Task: estimate the G0W0@ωB97X-D3(BJ)//ωB97X-D3(BJ) result for gaseous WCl(NH2) (name: amidochlorotungsten) (remark: not checked against measurements; a ground state's spin is unsure).
Answer: binding energy of occupied level 1, counted from the highest, with levels of like energy grouped 7.7 eV, binding energy of occupied level 2, counted from the highest, with levels of like energy grouped 8.5 eV, binding energy of occupied level 3, counted from the highest, with levels of like energy grouped 8.6 eV, binding energy of occupied level 4, counted from the highest, with levels of like energy grouped 8.7 eV, binding energy of occupied level 5, counted from the highest, with levels of like energy grouped 10.7 eV and binding energy of occupied level 6, counted from the highest, with levels of like energy grouped 11.4 eV

Q: What does G0W0@ωB97X-D3(BJ)//ωB97X-D3(BJ) give for gaseous GaF(NH2) (name: amidofluorogallium) (remark: not checked against measurements)?
A: The binding energy of occupied level 1, counted from the highest, with levels of like energy grouped is 9.1 eV, the binding energy of occupied level 2, counted from the highest, with levels of like energy grouped is 10.3 eV, the binding energy of occupied level 3, counted from the highest, with levels of like energy grouped is 10.6 eV, the binding energy of occupied level 4, counted from the highest, with levels of like energy grouped is 13.6 eV, the binding energy of occupied level 5, counted from the highest, with levels of like energy grouped is 13.8 eV and the binding energy of occupied level 6, counted from the highest, with levels of like energy grouped is 13.8 eV.

Q: What does G0W0@ωB97X-D3(BJ)//ωB97X-D3(BJ) give for gaseous ScCl3(NHMe2) (name: trichloro(dimethylamine)scandium) (remark: not checked against measurements)?
A: The binding energy of occupied level 1, counted from the highest, with levels of like energy grouped is 11.1 eV, the binding energy of occupied level 2, counted from the highest, with levels of like energy grouped is 11.5 eV, the binding energy of occupied level 3, counted from the highest, with levels of like energy grouped is 11.7 eV, the binding energy of occupied level 4, counted from the highest, with levels of like energy grouped is 12.1 eV, the binding energy of occupied level 5, counted from the highest, with levels of like energy grouped is 12.2 eV and the binding energy of occupied level 6, counted from the highest, with levels of like energy grouped is 12.7 eV.

Task: estimate the G0W0@ωB97X-D3(BJ)//ωB97X-D3(BJ) result for gaseous Zr(NMe2)3 (name: tris(dimethylamido)zirconium) (remark: not checked against measurements).
Answer: binding energy of occupied level 1, counted from the highest, with levels of like energy grouped 5.4 eV, binding energy of occupied level 2, counted from the highest, with levels of like energy grouped 7.9 eV, binding energy of occupied level 3, counted from the highest, with levels of like energy grouped 8.4 eV, binding energy of occupied level 4, counted from the highest, with levels of like energy grouped 10.9 eV, binding energy of occupied level 5, counted from the highest, with levels of like energy grouped 12.7 eV and binding energy of occupied level 6, counted from the highest, with levels of like energy grouped 13.0 eV

Q: What does G0W0@ωB97X-D3(BJ)//ωB97X-D3(BJ) give for gaseous Fe(CO)3(NMe3) (name: tricarbonyl(trimethylamine)iron) (remark: not checked against measurements)?
A: The binding energy of occupied level 1, counted from the highest, with levels of like energy grouped is 6.6 eV, the binding energy of occupied level 2, counted from the highest, with levels of like energy grouped is 6.9 eV, the binding energy of occupied level 3, counted from the highest, with levels of like energy grouped is 7.4 eV, the binding energy of occupied level 4, counted from the highest, with levels of like energy grouped is 7.8 eV, the binding energy of occupied level 5, counted from the highest, with levels of like energy grouped is 8.3 eV and the binding energy of occupied level 6, counted from the highest, with levels of like energy grouped is 11.1 eV.

Task: estimate the G0W0@ωB97X-D3(BJ)//ωB97X-D3(BJ) result for gaseous CoH(iPr-amd) (name: (N,N'-diisopropylacetamidinato)hydridocobalt) (remark: not checked against measurements).
Answer: binding energy of occupied level 1, counted from the highest, with levels of like energy grouped 7.8 eV, binding energy of occupied level 2, counted from the highest, with levels of like energy grouped 8.9 eV, binding energy of occupied level 3, counted from the highest, with levels of like energy grouped 9.0 eV, binding energy of occupied level 4, counted from the highest, with levels of like energy grouped 9.3 eV, binding energy of occupied level 5, counted from the highest, with levels of like energy grouped 9.5 eV and binding energy of occupied level 6, counted from the highest, with levels of like energy grouped 10.1 eV

Task: estimate the G0W0@ωB97X-D3(BJ)//ωB97X-D3(BJ) result for gaseous Si(NEt2)2 (name: bis(diethylamido)silicon).
Answer: binding energy of occupied level 1, counted from the highest, with levels of like energy grouped 7.7 eV, binding energy of occupied level 2, counted from the highest, with levels of like energy grouped 8.7 eV, binding energy of occupied level 3, counted from the highest, with levels of like energy grouped 9.2 eV, binding energy of occupied level 4, counted from the highest, with levels of like energy grouped 11.4 eV, binding energy of occupied level 5, counted from the highest, with levels of like energy grouped 12.2 eV and binding energy of occupied level 6, counted from the highest, with levels of like energy grouped 12.3 eV

Task: estimate the G0W0@ωB97X-D3(BJ)//ωB97X-D3(BJ) result for gaseous Zr(MeCp)2Me(OMe) (name: methoxo(methyl)bis(methylcyclopentadienyl)zirconium) (remark: not checked against measurements).
Answer: binding energy of occupied level 1, counted from the highest, with levels of like energy grouped 7.9 eV, binding energy of occupied level 2, counted from the highest, with levels of like energy grouped 8.5 eV, binding energy of occupied level 3, counted from the highest, with levels of like energy grouped 8.8 eV, binding energy of occupied level 4, counted from the highest, with levels of like energy grouped 9.1 eV, binding energy of occupied level 5, counted from the highest, with levels of like energy grouped 10.1 eV and binding energy of occupied level 6, counted from the highest, with levels of like energy grouped 10.3 eV